DFT results

monoclinic gallium sesquioxide, defect pair of a zinc atom occupying a gallium lattice site and an aluminum atom occupying a gallium lattice site (Zn_Ga–Al_Ga), charge +1, spin 1, on the Ga site with 4 O at a mean 1.84 Å and the Ga site with 6 O at a mean 2.00 Å, about C1 symmetry
functional: PBEsol on HSE06 geometries
combined contribution of all aluminum atoms to the net spin magnetisation: 0.00 electrons
combined contribution of all gallium atoms to the net spin magnetisation: -0.03 electrons
combined contribution of all oxygen atoms to the net spin magnetisation: 2.00 electrons
combined contribution of all zinc atoms to the net spin magnetisation: 0.03 electrons